Calculated properties

Compound	Symmetry	Theory	Result
Y6SnAs2Te3	C2/m, #12	r2SCAN+rVV10	shear modulus 43.4 GPa; Young's modulus 108 GPa; Poisson ratio 0.24; density 5.92 g/cm³; hydrostatic bulk modulus 69.1 GPa; universal anisotropy index 1.0
Ba3Zr2Se7	I4/mmm, #139	r2SCAN+rVV10	bulk modulus 57 GPa